DFT results

Crystal; Space group; Case; Functional; Result
Y2Sc2InN5; I4mm; +2% (001) biaxial strain; PBE; average volume per atom 14 A^3/atom
Mg4SnSiO8; C2/m; -; r2SCAN; effective mass of electrons 0.35 m_e